First-principles data

Crystal & Symmetry & Case & Method & Remark & Result \\
\hline
AgAs$_2$In$_3$S$_2$ & P$\bar{4}$m2, No. 115 & P = 1.5 GPa & LDA & - & softest optical mode frequency at q = 0 (negative if unstable) 29.74 cm⁻¹ \\
NaLi2AcP2 & P-3m1 & - & MACE-MPA-0 (machine-learned potential) & - & heat of formation -0.9 eV per atom \\
Pt$_2$RhTa & P4/mmm, No. 123 & - & LDA & without LO-TO splitting & ω$_{max}$(Γ) 206 cm⁻¹ \\
CSn$_7$ & Pmm2, No. 25 & uniaxial [001] strain of +1.5% & SevenNet-l3i5 (machine-learned potential) & - & softest optical mode frequency at q = 0 (negative if unstable) 28.58 cm⁻¹ \\
Al$_4$CuPtZr$_2$ & Amm2, No. 38 & - & TM & - & calculated electronic band gap 0.0 eV \\
Pd$_2$Tl$_3$ & P$\bar{3}$m1, No. 164 & - & HSE03 & without LO-TO splitting & ω$_{max}$(Γ) 143 cm⁻¹ \\
MoSi$_6$VW & Fmm2, No. 42 & - & HSE06 & - & heat of formation -0.5 eV per atom \\
AlCa & P6$_3$/mmc, No. 194 & - & PBEsol & - & average volume per atom 30 A^3/atom \\
AsGaInP & Pmm2, No. 25 & - & HSE06 & - & softest optical mode frequency at q = 0 (negative if unstable) 50.67 cm⁻¹ \\
Ta2WNb & F-43m & - & PBEsol & - & average volume per atom 17 A^3/atom \\
AsLaNi & I4$_1$md, No. 109 & - & SevenNet-0 (machine-learned potential) & without LO-TO splitting & ω$_{max}$(Γ) 221 cm⁻¹ \\
Ag$_4$GeS$_6$Ti & P1, No. 1 & - & PBEsol & - & heat of formation -0.4 eV per atom \\
AlB$_3$Bi$_2$P$_2$ & Cmm2, No. 35 & - & PET-OMat-S (machine-learned potential) & without LO-TO splitting & ω$_{max}$(Γ) 681 cm⁻¹ \\
N$_5$V$_2$W$_3$ & P$\bar{6}$m2, No. 187 & - & optB88-vdW & - & N(E) within ~0.2 eV of E$_F$ 0.448 states/eV per atom \\
Cd4S3Te & P-4m2 & - & HSE06 & doubtful: it includes the strain energy of another functional's geometry & heat of formation -0.7 eV per atom \\
PbCdSn2Se4 & C2/m & +3% biaxial strain in the (010) plane & HSE06 & - & calculated E$_g$ (direct) 1.089 eV; strain energy per atom 11.50 meV/atom; average in-plane normal stress (+ tensile, − compressive) 2.075 GPa \\